First-principles data

- Si0.53Y0.24Zr0.23OxNy glass (N/(N+O) = 0.3): r²SCAN with HSE06's shift (remark: a learned potential made the glass) calculated Tauc-plot optical bandgap 3.989 eV, RI at 633 nm 1.973
- amorphous Ag8Se92: r²SCAN with HSE06's shift (remark: a learned potential made the glass; this method failed a lab check: Tauc gap, between like materials) calculated Tauc-plot optical bandgap 1.035 eV
- Ge20S15Te65 glass: r²SCAN with HSE06's shift (remark: a learned potential made the glass; this method failed a lab check: Tauc gap, between like materials) calculated Tauc-plot optical bandgap 0.799 eV
- As30Ge5Se51Si14 glass: r²SCAN with HSE06's shift (remark: a learned potential made the glass; this method failed a lab check: Tauc gap, between like materials) calculated Tauc-plot optical bandgap 1.524 eV
- amorphous Hf54Ta28La18 oxide: r²SCAN with HSE06's shift (remark: a learned potential made the glass) calculated Tauc-plot optical bandgap 5.045 eV, RI at 633 nm 2.087
- Ta2O5-GeO2-TiO2 glass (38.9 mol% Ta2O5 and 15.3 mol% TiO2, balance GeO2): r²SCAN with HSE06's shift (remark: a learned potential made the glass) calculated Tauc-plot optical bandgap 4.711 eV, RI at 633 nm 1.964
- amorphous Al50B50 oxynitride with 23% N: r²SCAN with HSE06's shift (remark: a learned potential made the glass) calculated Tauc-plot optical bandgap 5.633 eV, RI at 633 nm 1.688
- SiO2-GeO2-ZnO-TiO2 glass (25 mol% GeO2, 12 mol% ZnO and 7 mol% TiO2, balance SiO2): r²SCAN with HSE06's shift (remark: a learned potential made the glass) calculated Tauc-plot optical bandgap 5.095 eV, RI at 633 nm 1.579
- amorphous Si56B44 oxide: r²SCAN with HSE06's shift (remark: a learned potential made the glass) calculated Tauc-plot optical bandgap 8.100 eV, RI at 633 nm 1.471
- Ga16Ge45Se39 glass: r²SCAN with HSE06's shift (remark: a learned potential made the glass; this method failed a lab check: Tauc gap, between like materials) calculated Tauc-plot optical bandgap 0.785 eV
- TiO2-Nb2O5-Ta2O5 glass (23.2 mol% Nb2O5 and 9.3 mol% Ta2O5, balance TiO2): r²SCAN with HSE06's shift (remark: a learned potential made the glass) calculated Tauc-plot optical bandgap 4.175 eV, RI at 633 nm 2.290
- Ge47S53 glass: r²SCAN with HSE06's shift (remark: a learned potential made the glass; this method failed a lab check: Tauc gap, between like materials) calculated Tauc-plot optical bandgap 1.126 eV